DFT results

K2MgCl4 (space group I4/mmm, tetragonal), start: r²SCAN
functional: G₀W₀@r2SCAN
least direct gap by G0W0 from r2SCAN: 8.59 eV
excess of the least direct gap over the band gap by G0W0 from r2SCAN: 0.26 eV